Computed values

Formula & Space group & Functional & Density ρ [g/cm^3] & Energy above the lowest-energy combination of other phases [meV atom⁻¹] & Cohesive energy (E_coh) [eV atom⁻¹] \\
\hline
monoclinic aluminum tin oxide (Al4SnO8) & C2/m, monoclinic & r²SCAN & 4.37 & 93 & 5.99 \\